Calculated properties

When NaFe<sub>4</sub>As<sub>2</sub> (R-3m, No. 166) is calculated with DFT-r2SCAN, the G is 33 GPa and the Young's modulus (Y) is 85 GPa. We ran DFT-r2SCAN on RbGe<sub>3</sub>As<sub>3</sub> (Pnma, No. 62) and found that its G is 12 GPa and its Young's modulus (Y) is 28 GPa. When KSb2Se4 (P-1) is calculated with r2SCAN+rVV10, the G is 9 GPa and the Young's modulus (Y) is 25 GPa. We ran r2SCAN+rVV10 on CaSn2Sb2 (Cmcm) and found that its G is 21 GPa and its Young's modulus (Y) is 53 GPa. We ran DFT-r2SCAN on TbMgPd (P-62m, No. 189) and found that its G is 18 GPa and its Young's modulus (Y) is 49 GPa. When Nb<sub>2</sub>InB (P6<sub>3</sub>/mmc, No. 194) is calculated with DFT-r2SCAN, the G is 92 GPa and the Young's modulus (Y) is 231 GPa. We ran DFT-r2SCAN on CsCuSe<sub>2</sub> (P2<sub>1</sub>/c, No. 14) and found that its G is 13 GPa and its Young's modulus (Y) is 33 GPa. When B2 YIr is calculated with DFT-r2SCAN, the G is 46 GPa and the Young's modulus (Y) is 124 GPa.